acetic acid adsorbed on aminated monoclinic HfO2(001), with 3.8 bridging NH2 and 3.8 bridging OH per nm², not dissociated, surface concentration 0.95E14 cm-2
functional: r2SCAN+rVV10
remark: the surface is metastable, as it has a lower form; at best metastable, as a reacted form is lower in r2SCAN+rVV10; a bond of the surface opens
shortest O-Hf bond length between adsorbate and surface: 2.13 Å
shortest C-N bond length between adsorbate and surface: 1.49 Å
shortest H-bond donated by the adsorbate (O–H···O, H···acceptor distance): 2.07 Å
largest change in d(C–O) from the free to the adsorbed molecule: 0.181 Å
largest Δr(C–C) upon adsorption: 0.022 Å
largest change in d(O–H) from the free to the adsorbed molecule: 0.008 Å